Calculations on Al₄Te₃O₃ (Cm, #8) with hybrid DFT (HSE06) yield an average volume per atom of 21.6 Å^3/atom.

With PET-MAD-S 1.6 (machine-learned potential), we obtain for ε1-Cu3Ge (Pmmn) (+1% biaxial strain in the (001) plane) an average volume per atom of 12.4 Å^3/atom.

Calculations on Ag3PS4 (Pmn21) (-1.2% uniaxial strain along [010]) with DFT-PBEsol yield an electron effective mass of 0.20 m0.

Calculations on Rb₃RhH₆ (Fm-3m, #225) (at 3 GPa) with DFT (r2SCAN) yield an electron effective mass of 0.56 m0.

Calculations on ZrTiPd₂Si₂ (I-4, #82) with MVS yield a near-Fermi-level density of states (DOS, window half-width ≈ 0.4 eV) of 0.760 states/eV per atom.

Calculations on Ti₂WCr₂Mo (C2/m, #12) with RPA@r²SCAN yield a ΔE_f of -0.01 eV/atom.

Calculations on V2FeCo3 (C2) (+3% biaxial strain in the (001) plane) with PBEsol+DMFT yield a highest long-lived on-site d-electron moment in the paramagnetic (PM) phase of 1.360 μ_B, a largest instantaneous d-shell moment m_inst of 2.147 μ_B and a quasiparticle mass enhancement factor m*/m_b of 2.087.

Calculations on AuCu₂In₂ (I4mm, #107) with DFT-PBEsol yield a near-Fermi-level density of states (DOS, window half-width ≈ 0.2 eV) of 0.359 states/eV per atom.

Calculations on Ag₄Pt₃ (Imm2, #44) with PET-OMat-S (machine-learned potential) yield an average volume per atom of 16.6 Å^3/atom.

With DFT-PBEsol, we obtain for RbLiZnTe₂ (I-4m2, #119) a ΔE_f of -0.84 eV/atom.

With SCAN, we obtain for Cs6AgAuO2 (P-6m2) a ΔE_f of -0.80 eV/atom.

Calculations on TaIr₂ (Fd-3m, #227) with DFT (r2SCAN) yield an isotropic Poisson ratio (VRH) of 0.317, a longitudinal wave velocity of the polycrystalline aggregate of 5.036 km/s, a polycrystalline transverse sound velocity of 2.607 km/s and a Debye temperature Θ_D from the average sound velocity of 345.2 K.